Simulation summary

- Ti at the coincidence interface of Mo(110) with N-terminated WC-type TaN(0001), most stable site, one solute atom per 1.05 nm², matched at 15:14 surface cells, rotated by 0.4°, TaN strained by 1.4% and -0.7%: DFT (r2SCAN) (remark: an idealized interface, with no sites tried inside the TaN) shortest Ti–N interatomic distance involving the solute 2.10 Å, shortest Ti–Mo interatomic distance involving the solute 2.68 Å, shortest Ti–Ta interatomic distance involving the solute 2.77 Å, net atomic charge of the Ti solute (Bader) 1.52 e, Voronoi volume of the Ti solute 13.8 Å^3
- Ti at the coincidence interface of Cu(001) with TiN(001), most stable site, one solute atom per 0.83 nm², matched at 13:9 surface cells, rotated by 33.7°, TiN strained by 1.5% and 1.5%: DFT (r2SCAN) (remark: an idealized interface, with no sites tried inside the TiN) shortest Ti–N interatomic distance involving the solute 1.99 Å, shortest Ti–Cu interatomic distance involving the solute 2.49 Å, net atomic charge of the Ti solute (Bader) 1.42 e, Hirshfeld magnetic moment on the Ti solute atom 0.00 μ_B, Voronoi volume of the Ti solute 13.2 Å^3